DFT results

When a bilayer with MgBr2 on top of MoTeSe is calculated with r2SCAN+rVV10 with HSE06 band edges (remark: this method failed a lab check: barrier for holes), the band offset VBM(MoTeSe) − VBM(MgBr2) is 2.30 eV.
We ran r2SCAN+rVV10 with HSE06 band edges on a bilayer with MoTeS on top of WSeTe (remark: unreliable, as it has next to no gap; this method failed a lab check: barrier for holes) and found that its band offset VBM(WSeTe) − VBM(MoTeS) is 1.29 eV.
When a bilayer with MoSeTe on top of HfS2 is calculated with r2SCAN+rVV10 with HSE06 band edges (remark: unreliable, as it has next to no gap; this method failed a lab check: barrier for holes), the band offset VBM(HfS2) − VBM(MoSeTe) is -1.74 eV.
When a bilayer with BN on top of Cu2WS4 is calculated with r2SCAN+rVV10 with HSE06 band edges (remark: this method failed a lab check: barrier for holes), the band offset VBM(Cu2WS4) − VBM(BN) is 0.318 eV.